Calculated properties

Q: What does DFT-PBEsol give for Ag₄Zn₂SnSiO₈ (space group P1)?
A: The energy of mixing from Ag2ZnSiO4 and Ag2ZnSnO4 in the Pc structure is 2.943 meV/atom.